crystal	symmetry	case	theory	volume per atom [Å3/atom]
MnAs2Se2	No. 164	-	rev-vdW-DF2	20.7
PbAs2O2F8	P-1	-	rev-vdW-DF2	15.0
Mn2Rh3Ge	No. 164	under 6 GPa pressure	LDA	12.9
Hg4Zn2Se5Te	No. 156	-	PBEsol	27.7
BaPb3S4	No. 65	-	PBEsol	27.2
MnPdCo3Ni3	No. 38	-	PBEsol	11.2
Ta5RuGe2	No. 115	-	r2SCAN+D3(BJ)-ATM	16.2
LaFCl2	R3m	-	MACE-MPA-0+D3(BJ) (machine-learned potential)	23.2
LaPtNi3Pd	No. 74	-	r2SCAN	15.8
Au3PO4	No. 121	-	SevenNet-0 (machine-learned potential)	15.6
BaSr2Ti3O9	P4/mmm	+3% biaxial strain in the (100) plane	rigid-ion Morse (force field)	12.7
Mg4ZnSe2Te3	Cm	-	PET-MAD-S 1.6 (machine-learned potential)	29.6